Calculated properties

| crystal | space group | theory | energy of mixing from Fe3GaN and Ni3GaN in the Pm-3m structure [meV/atom] |
|---|---|---|---|
| tetragonal Fe2NiGaN | P4/mmm | PET-OMat-S (machine-learned potential) | -14.47 |